With rev-vdW-DF2, we obtain for an adlayer of CH on Ni/Si-terminated NiSi(111) (1.16 nm² cell) (remark: the surface itself rearranges) a work function at a coverage of 12.1 per nm² of 3.97 eV and a mean atoms-in-molecules (Bader) net charge per adsorbate at 12.1 per square nanometre of -1.61 e. Calculations on SiH3 on Ru(10-11) (periodic surface cell of 0.93 square nanometres) with rev-vdW-DF2 (remark: at best metastable in rev-vdW-DF2) yield a work function at a coverage of 1.1 per nm² of 4.97 eV, a mean atoms-in-molecules (Bader) net charge per adsorbate at 1.1 per square nanometre of 0.16 e, a work function at a coverage of 2.2 per nm² of 4.78 eV, a mean atoms-in-molecules (Bader) net charge per adsorbate at 2.2 per square nanometre of 0.14 e, a work function at a coverage of 3.2 per nm² of 4.58 eV and a mean atoms-in-molecules (Bader) net charge per adsorbate at 3.2 per square nanometre of 0.15 e. With r2SCAN+rVV10, we obtain for Ir grown pseudomorphically on Ta(110) (3 ML coverage) a Φ of 5.62 eV, a shortest adlayer–Ta(substrate) interatomic distance, first adlayer of 2.63 Å, a Bader charge per atom in the first layer of -0.58 e, a magnitude of the Hirshfeld spin moment per top-layer atom of 0.00 μ_B and a first moment of the top layer's d-projected DOS relative to EF of -1.92 eV. With RPBE//r2SCAN+rVV10, we obtain for platinum (111) surface, bare before adsorption, with 30.0 × 10¹⁴ H atoms/cm² adsorbed (in-plane supercell area: 0.80 nm2) (remark: a rebuilt layer, which a real surface needn't reach; r2SCAN+rVV10 missed its lab check on level shifts; r2SCAN+rVV10's magnetism here may be an artefact) a Φ of 4.88 eV and a Φ(modified) − Φ(unmodified) of -0.62 eV.